Computed values

According to optB88-vdW, GaBAs2 (P-4m2) has an elastic constant C33 of 161.1 GPa, an elastic constant C44 of 71.71 GPa, a Poisson's ratio (Hill average) of 0.204, a Vickers hardness (empirical estimate) of 9.300 GPa, a longitudinal speed of sound in a polycrystal of 5.727 km/s and a transverse speed of sound in a polycrystal of 3.491 km/s.

At the HSE level, BeCdSiO4 (I-4) (on the lattice of BeCdGeO4) shows an elastic constant C33 of 110.5 GPa, an elastic constant C44 of 69.99 GPa, a Poisson's ratio (Hill average) of 0.245, a longitudinal speed of sound in a polycrystal of 6.468 km/s, a transverse speed of sound in a polycrystal of 3.757 km/s and an elastic Debye temperature of 540.2 K.